formula	case	theory	remark	E<sub>B</sub>(Hf 4f7/2) − E<sub>B</sub>(substrate Hf 4f7/2) [eV]
bare monoclinic HfO2(001)	surface Hf atom (bonded to 4 O, and to 2 F of the adsorbate; 0.8 Å below the adsorbate-free surface's top heavy atom) beside reacted BF3 (split into BF2 (on Hf and O) and F (on Hf)), coverage 0.95 per nm²	HSE06 ΔSCF on r²SCAN+rVV10 geometries	its lab check passed, but had no case like this; the surface is metastable, as it has a lower form; other products may be lower; less sure for a transition metal in a compound	0.29